1. ordered Hg₀.₅Zn₀.₅Te (space group No. 115): AMSET without the carriers' screening of phonons (r2SCAN's bands fitted to HSE06's, with spin-orbit coupling) share of polar phonons in the pure crystal's scattering of holes at 900 K 92 %, ratio of the best axis's peak power factor with holes at 900 K by AMSET to the worst axis's at that doping 1.1, peak power factor with holes at 900 K by AMSET along the best axis 14.7 μW/(cm K²), conductivity with 10¹⁹ holes per cm³ at 900 K by AMSET 25 S/cm, mobility with 10¹⁹ holes per cm³ at 900 K by AMSET 15 cm²/(V s)